Computed values

| formula | symmetry | theory | result |
|---|---|---|---|
| Fe2Ni2Ir | C2/m | r2SCAN meta-GGA | elastic constant (C11) 353 GPa; elastic constant (C12) 195 GPa; elastic constant (C13) 130 GPa; elastic constant (C22) 266 GPa; elastic constant (C23) 195 GPa; elastic constant (C33) 294 GPa |
| Y3O | P6322 | r2SCAN meta-GGA | elastic constant (C11) 124 GPa; elastic constant (C12) 53.3 GPa; elastic constant (C13) 31.8 GPa; elastic constant (C33) 141 GPa; elastic constant (C44) 38.5 GPa |
| ZrMn6AlSn5 | P-6m2 | r2SCAN meta-GGA | elastic constant (C11) 141 GPa; elastic constant (C12) 30.6 GPa; elastic constant (C13) 32.4 GPa; elastic constant (C33) 180 GPa; elastic constant (C44) 57.6 GPa |
| Sr2PtZn3Al4 | P-4m2 | r2SCAN meta-GGA | elastic constant (C11) 123 GPa; elastic constant (C12) 21.4 GPa; elastic constant (C13) 50.6 GPa; elastic constant (C33) 107 GPa; elastic constant (C66) 31.5 GPa |
| Fr2TlBiI6 | Fm-3m | r2SCAN+rVV10 | elastic constant (C11) 39.6 GPa; elastic constant (C12) 3.7 GPa; elastic constant (C44) 3.2 GPa |
| Y2MgHfO6 | R3 | r2SCAN meta-GGA | elastic constant (C15) 4.6 GPa |
| Zn2Ni3O8 | C2/m | r2SCAN+U | elastic constant (C11) 255 GPa; elastic constant (C12) 95.0 GPa; elastic constant (C13) 137 GPa; elastic constant (C22) 341 GPa; elastic constant (C23) 109 GPa; elastic constant (C33) 290 GPa |
| K2Mg(CO3)2·4H2O | P21/c | r2SCAN+rVV10 | elastic constant (C11) 36.9 GPa; elastic constant (C12) 28.4 GPa; elastic constant (C13) 27.8 GPa; elastic constant (C22) 58.4 GPa; elastic constant (C23) 33.0 GPa; elastic constant (C33) 55.6 GPa |